monoclinic (P21/c) Hf0.5Zr0.5O2 with Gd on 12.5% of the cation sites and compensating vacancies on 3.12% of the O sites, clamped to the polar phase's (001) plane at 0% biaxial strain, in its own lowest orientation, one quasi-random Hf14Zr14Gd4O62 cell | GGA-PBEsol (remark: not checked against measurements) | mean static relative permittivity at constant strain: 19.1 | static κ normal to the film at fixed strain, long axis out-of-plane, 2-fold axis in-plane: 16.6 | average high-frequency dielectric constant ε∞: 5.01 | ε_min^S (static, smallest principal value): 16.4 | intermediate principal static κ at fixed strain: 20.1 | largest principal low-frequency dielectric constant, clamped (fixed strain): 20.9
perovskite BaSnO3, (001) film at -2% biaxial strain, space group I4/mcm, pseudocubic axes a ≤ b, single domain at 0 K and fixed strain | r2SCAN+rVV10 with PBEsol's Born charges and ε∞ (remark: not checked against measurements) | mean static relative permittivity: 17.3 | out-of-plane static dielectric constant: 20.6 | static dielectric constant along a: 15.7 | zero-frequency dielectric constant for E ∥ b: 15.7 | static permittivity parallel to the c axis: 20.6
polar orthorhombic Hf0.75Zr0.25O2 (space group 29) with cation-site La at 6.25% and compensating O vacancies on 1.56% of the O sublattice, zero stress, one Hf23Zr7La2O63 special quasirandom structure (SQS) | GGA-PBEsol | mean static relative permittivity at constant strain: 24.1 | low-frequency dielectric constant along [100], the long axis, at constant strain: 21.4 | clamped static relative permittivity along b: 25.7 | εc at fixed strain (static, polar axis): 25.1
P42/nmc tetragonal ZrO2, Zn on 6.25% of cation sites, compensating O vacancies on 3.12% of O sites, zero stress, one Zr30Zn2O62 special quasirandom structure (SQS) | r²SCAN (remark: the same calculation in r2SCAN+rVV10 missed its lab check) | mean static relative permittivity at constant strain: 42.9 | ε_min^S (static, smallest principal value): 20.2 | intermediate principal static κ at fixed strain: 49.8 | largest principal low-frequency dielectric constant, clamped (fixed strain): 58.8
tetragonal HfO2:Si,Sn (P42/nmc, 3.12% Si and 3.12% Sn relative to all cations), zero stress, one Hf30SiSnO64 special quasirandom structure (SQS) | LDA (remark: the same calculation in r2SCAN+rVV10 missed its lab check; the tetragonal cell is distorted, and is tetragonal only on average) | mean static relative permittivity at constant strain: 29.4 | ε_min^S (static, smallest principal value): 19.4 | intermediate principal static κ at fixed strain: 31.5 | largest principal low-frequency dielectric constant, clamped (fixed strain): 37.4
monoclinic (P21/c) HfO2 with Al on 12.5% of the cation sites and compensating vacancies on 3.12% of the O sites, with the dopants filling adjacent cation planes in turn, normal to the polar phase's a axis, σ = 0, Hf28Al4O62 supercell | LDA | mean static relative permittivity at constant strain: 17.2 | ε_min^S (static, smallest principal value): 14.2 | intermediate principal static κ at fixed strain: 18.2 | largest principal low-frequency dielectric constant, clamped (fixed strain): 19.1
rutile-type TiO2, (100) film strained 25% of the way to the lattice of WO2, space group Pnnm, the ideal rutile cell's axes, single domain at 0 K and fixed strain | LDA (remark: the same calculation in r2SCAN+rVV10 missed its lab check; undoped rutile TiO2 comes out much too soft) | mean static relative permittivity: 203 | out-of-plane static dielectric constant: 154 | static dielectric constant along a: 154 | zero-frequency dielectric constant for E ∥ b: 202 | static permittivity parallel to the c axis: 252
polar orthorhombic ZrO2 (space group 29) with cation-site Sc at 12.5% and compensating O vacancies on 3.12% of the O sublattice, zero stress, one Zr28Sc4O62 special quasirandom structure (SQS) | HSE (remark: the polar phase is strongly distorted) | mean static relative permittivity at constant strain: 28.6 | low-frequency dielectric constant along [100], the long axis, at constant strain: 20.8 | clamped static relative permittivity along b: 26.6 | εc at fixed strain (static, polar axis): 38.6